{"compound": "SnRuIrO₆", "space_group": "P4₂nm, tetragonal", "method": "r2SCAN", "energy above hull (E_hull) [meV atom⁻¹]": 66, "E_coh per atom [eV atom⁻¹]": 5.03, "theoretical density [g/cm3]": 8.42, "formation energy per atom including spin-orbit coupling [eV atom⁻¹]": -1.290}
{"compound": "SrCaLa₂S₄", "space_group": "P2/m, monoclinic", "method": "r2SCAN+rVV10", "plasma frequency ωp [eV]": 3.81, "Fermi-surface rms average of vF [×10⁵ m/s]": 5.88, "interconnect figure of merit ρλ [×10⁻¹⁶ Ω m²]": 20.9, "lowest Drude plasma frequency [eV]": 3.33, "maximum Drude plasma frequency [eV]": 4.10, "resistivity scaling figure of merit ρλ for the best axis [×10⁻¹⁶ Ω m²]": 18.5}